Computed values

## monoclinic InGa₃Al₂N₆ [Cm], neutral Al-site vacancy (V(Al)) (site 1 of 2), 36-atom cell
PBE+D3 results
cell spin magnetic moment: 3 μB
maximum atom-resolved spin moment: 0.642 μB

## Y2Bi2Se3Te3 [Cm], sheet, 1 layer
PBE+D3(BJ) results
electron effective mass: 0.17 m_e

## trigonal NbWSe₂Te₂ [P3m1], Br-on-Te substitution (Br(Te)) (site 1 of 4), 1 in 12
PBE+D3(BJ) results
remark: doubtful: the average over energy may be far from the value at the Fermi level itself, and can even change the other way
density of states N(E) averaged over approximately EF ± 0.4 eV: 0.485 states/eV per atom

## wurtzite HgTe [P63mc], (10-10) surface, 15.9 Å film
PBEsol results
E_vac − E_VBM: 4.86 eV
experimental value: HgTe (F-43m): ionisation energy 5.5 eV (photoelectric threshold)

## In2Ga3AlN6 [Cm]
PBEsol results
lattice constant a: 12.16 angstrom
b lattice parameter: 3.271 angstrom
unit-cell parameter c: 7.781 angstrom
mass density: 6.109 g/cm3
average nearest-neighbor distance ⟨dNN⟩: 1.959 angstrom
β angle of the conventional unit cell: 105.0 deg

## trigonal TiNi₂Al₃ [P-3m1], neutral Al-on-Ni antisite (Al(Ni)), 24-atom cell
RPBE results
density of states N(E) averaged over approximately EF ± 0.4 eV: 0.690 states/eV per atom

## zinc-blende GaN [F-43m], (110)-oriented surface, 6.4 Å film
LDA results
electron affinity (EA): 4.31 eV
experimental value: GaN (P63mc): electron affinity 4.1 eV (n-type)

## trigonal In₂AlAs₃ [P3m1], (11-20)-oriented surface, 6.4 Å film
MACE-MPA-0 (machine-learned potential) results
surface energy: 0.50 J/m2

## rhombohedral HfNbCN [R3m], (11-20)-oriented surface, 4.8 Å film
PBE results
average nearest-neighbor distance ⟨dNN⟩: 2.159 angstrom
slab thickness between the outermost nuclei: 3.251 angstrom
minimum distance between any two atoms: 2.124 angstrom

## trigonal Al₂NP [P3m1], (11-20)-oriented surface, 3.4 Å film
vdW-DF-C09 results
E_vac − E_VBM: 5.65 eV

## hexagonal CrMoCN [P-6m2], (11-20)-oriented surface, 6.9 Å film
PBEsol results
remark: doubtful
electron work function: 4.17 eV

## tetragonal ordered Sn₀.₅Ge₀.₅S₂ [I-4], In-on-Ge substitution (In(Ge)), 1 in 5
RPBE results
calculated widest band gap in the vicinity of the Fermi level: 2.082 eV
calculated gap between the highest occupied and lowest unoccupied levels: 0.000 eV

## rock-salt PbTe, (001)-oriented surface, 16.1 Å film
r²SCAN results
remark: doubtful: it includes the strain energy of another functional's geometry
surface energy: 0.23 J/m2

## monoclinic CsRbH₄P₂O₈ [Pm]
PBE results
remark: doubtful: the cell and its end members may not have kept one structure
E_mix (ref. CsH₂PO₄ and RbH₂PO₄, both P21/m): 1.764 meV/atom

## cubic Ni [Fm-3m], (111)-oriented surface, 12.2 Å film
WC results
magnetization M: 0.66 μB per atom

## tetragonal ordered Ba₀.₅Sr₀.₅Cl₂ [P4/mmm], (101)-oriented surface, 4.1 Å film
PBEsol+D3 results
electron affinity (EA): 1.35 eV

## Ge3C [P3m1]
PBEsol results
formation enthalpy: 0.57 eV per atom

## hexagonal H₂CdO₂, Bi-on-Cd substitution (Bi(Cd)), 1 in 9
PBE+D3(BJ) results
lattice constant a: 3.607 angstrom
unit-cell parameter c: 4.597 angstrom
average nearest-neighbor distance at the 6-coordinate dopant site: 2.392 angstrom
relative change in mean atomic volume: 3.409 %

## triclinic TaNb₅O₁₅ [P1]
r2SCAN+D3(BJ)-ATM results
mh* (harmonic average over directions): 2.013 m_e

## InGaS2 [R3m], Ge substituting for Ga, 1 in 7
PBE+D3 results
remark: doubtful: it includes the strain energy of another functional's geometry
ΔE_sub: 1.61 eV

## trigonal TiNi₃Al₂ [P-3m1], (11-20)-oriented surface, 8.2 Å film
PBEsol results
average nearest-neighbor distance ⟨dNN⟩: 2.437 angstrom
slab thickness between the outermost nuclei: 6.291 angstrom
minimum distance between any two atoms: 2.373 angstrom

## monoclinic CoNiBr₄ [P2/m], nanosheet, 2 layers
rev-vdW-DF2 results
average nearest-neighbor distance ⟨dNN⟩: 2.537 angstrom
separation of the outermost nuclei along the surface normal: 8.985 angstrom
mean interlayer d-spacing: 6.090 angstrom

## hexagonal ZrMoS₄ [P-6m2]
PBE+D3(BJ) results
density of states N(E) averaged over approximately EF ± 0.4 eV: 0.194 states/eV per atom
G_Hill: 23.77 GPa
VRH-averaged elastic modulus E: 61.96 GPa
stiffness matrix element C11: 159.9 GPa
stiffness matrix element C12: 70.87 GPa
stiffness matrix element C13: 9.90 GPa

## orthorhombic CdInAlO₄ [Imma], Ga-on-Cd substitution (Ga(Cd)), 1 in 4
PET-MAD-S 1.6 (machine-learned potential) results
ΔE_sub: -0.47 eV

## HfCr2 [P63/mmc]
PBEsol results
density of states N(E) averaged over approximately EF ± 0.4 eV: 0.837 states/eV per atom

## tetragonal Zr₄CAs₄ [I4/mmm], (100)-oriented surface, 4.6 Å film
PBEsol results
average nearest-neighbor distance ⟨dNN⟩: 2.416 angstrom
slab thickness between the outermost nuclei: 2.927 angstrom
minimum distance between any two atoms: 1.993 angstrom

## zinc-blende Si₀.₅Ge₀.₅, (110)-oriented surface, 5.9 Å film, hydrogen-capped
WC results
electron affinity (EA): 3.13 eV

## monoclinic ordered In₀.₅Ga₀.₅Te [P2/m], neutral O interstitial defect (Oᵢ), 24-atom cell
r²SCAN results
density of states N(E) averaged over approximately EF ± 0.4 eV: 0.378 states/eV per atom

## tetragonal TlAlF₄ [I4/mcm], Si-on-Al substitution (Si(Al)), 1 in 4
PBE results
ΔE_sub: 3.52 eV

## orthorhombic NiGe [Pnma], (100)-oriented surface, 10.6 Å film
r2SCAN+rVV10 results
electron work function: 4.82 eV

## hexagonal Y₂O₂S [P-3m1], (11-20)-oriented surface, 5.6 Å film
HSE06@PBE results
E_vac − E_VBM: 4.99 eV

## monoclinic YNbO₄ [P2₁], (100)-oriented surface, 5.1 Å film
HSE06+D3(BJ)-ATM results
electron affinity (EA): 3.65 eV